Calculated properties

1. Pt3Ir5Si8 (space group Cm): DFT-PBE density of states within about 0.4 eV of the Fermi level 0.181 states/eV per atom
2. gamma-dicobalt silicate, at 12 GPa: DFT-PBE density of states within about 0.4 eV of the Fermi level 0.565 states/eV per atom, spin polarisation near the Fermi level -95.88 %, largest spin moment on one atom 2.583 μB; vs lab value: Co2SiO4 (olivine, Pnma) at ambient pressure: ordered moment 3.3 μB (for Co, neutron diffraction)
3. Nb4AlC3 (space group P63/mmc), -2.25% biaxial strain in the (11-20) plane: DFT-r2SCAN density of states within about 0.4 eV of the Fermi level 0.284 states/eV per atom, energy relative to the unstrained cell 19.69 meV/atom, mean in-plane stress, positive in tension -10.91 GPa
4. Pt2NiAg2Cu7 (space group Pmm2): RPBE density of states within about 0.4 eV of the Fermi level 0.452 states/eV per atom
5. ordered Ta0.5Nb0.5P (space group P-6): DFT-PBEsol (remark: doubtful) density of states within about 0.4 eV of the Fermi level 0.367 states/eV per atom
6. La2CoNi7Zn2 (space group P-6m2): DFT-PBEsol density of states within about 0.4 eV of the Fermi level 0.890 states/eV per atom, spin polarisation near the Fermi level -26.53 %, largest spin moment on one atom 0.961 μB
7. Na2LiSe3 (space group Cmcm), on the lattice of Na2LiS3: DFT-r2SCAN density of states within about 0.4 eV of the Fermi level 0.268 states/eV per atom